Calculated properties

hybrid DFT (HSE06) run on nitrosyl iodide (Pmc2_1) finished: calculated energy band gap = 2.10 eV
HSEsol run on SrTlI3 (R3c) finished: calculated energy band gap = 4.24 eV
DD-r2SCANH with spin-orbit coupling run on BaMgBF7 (R-3) finished: calculated energy band gap = 13.82 eV
hybrid DFT (HSE06) run on SnCu2Br6 (C2) finished: calculated energy band gap = 1.13 eV
r2SCAN+rVV10 run on ScMgCuS3 (R3m) finished: calculated energy band gap = 0.59 eV
DFT (r2SCAN) run on BeZrN2 (I-42d) finished: calculated energy band gap = 1.40 eV
hybrid DFT (HSE06) run on Al2AgRbS4 (I-4) finished: calculated energy band gap = 2.98 eV
r2SCAN+rVV10 run on Ni(OH)2 (Cm) finished: calculated energy band gap = 2.73 eV; vs lab value: Ni(OH)2 (P-3m1): optical gap 3.7 eV (approximate, p-type, discharged electrode material, optical absorption)
GW (G0W0@r2SCAN) run on lithium metatitanate (C2/c) finished: calculated energy band gap = 4.53 eV
r2SCAN0 run on CsCl-type rubidium chloride finished: calculated energy band gap = 7.54 eV; vs lab value: RbCl (rocksalt, Fm-3m): band gap 8.2 eV (80 K, direct, Γ15(3/2)-Γ1 interband threshold, optical absorption)
hybrid DFT (HSE06) run on Be2BCN (R3m) finished: calculated energy band gap = 1.95 eV
hybrid DFT (HSE06) run on V2Cd2BaO8 (P-3) finished: calculated energy band gap = 5.21 eV